Calculated properties

| Formula | Case | Method | Remark | Result |
|---|---|---|---|---|
| clean (0001) surface of ruthenium | tetrakis(dimethylamido)hafnium adsorbed on a full inhibitor layer of bis(dimethylamino)dimethylsilane (bound by SiMe2(NMe2)2 → SiC6H17N2* + ½ H2; 1.9 per nm²), at a gas pressure of 10 Pa, in a 1.57 nm² simulation cell | transition-state theory on r2SCAN+rVV10 | not checked against measurements; with estimated vibrations | log10 of the equilibrium fractional coverage by the intact molecule, ignoring reactions (250 °C) -9.0 |
| amorphous SiO2 with 4.1 OH per 100 Å² of surface | (3-aminopropyl)triethoxysilane adsorbed, at a gas pressure of 10 Pa, in a 1.45 nm² simulation cell | transition-state theory on HSE06-D3(BJ)//r2SCAN+rVV10 | not checked against measurements; one patch of a glass that a learned potential made; the slab has a lower form | log10 of the equilibrium fractional coverage by the intact molecule, ignoring reactions (250 °C) -0.9 |
| clean (110) surface of tungsten | MoCl5 adsorbed on a full inhibitor layer of trimethylamine (bound by NMe3 → C3H8N* + ½ H2; 3.4 per nm²), at a gas pressure of 10 Pa, in a 1.48 nm² simulation cell | transition-state theory on optB88-vdW//r2SCAN+rVV10 | not checked against measurements; with estimated vibrations | log10 of the equilibrium fractional coverage by the intact molecule, ignoring reactions (400 °C) 0.0 |
| a-Si3N4 with 4.3 NH2/nm² and 4.3 NH/nm² | butanoic acid adsorbed, at a gas pressure of 10 Pa, in a 1.16 nm² simulation cell | transition-state theory on HSE06-D3(BJ)//r2SCAN+rVV10 | not checked against measurements; one patch of a glass that a learned potential made; the slab has a lower form | log10 of the equilibrium fractional coverage by the intact molecule, ignoring reactions (250 °C) -3.0 |
| amorphous Al2O3 with 7.2 OH per nm² | bis(cyclopentadienyl)dihydridomolybdenum adsorbed on a full inhibitor layer of bis(dimethylamino)dimethylsilane (bound by SiMe2(NMe2)2 + H* → SiC4H12N* + C2H7N; 1.8 per nm²), 1.11 nm² cell, gas at 10 Pa | transition-state theory on optB88-vdW//r2SCAN+rVV10 | not checked against measurements; one patch of a glass that a learned potential made; the slab has a lower form; with estimated vibrations | log10 of the equilibrium fractional coverage by the intact molecule, ignoring reactions (250 °C) -6.4 |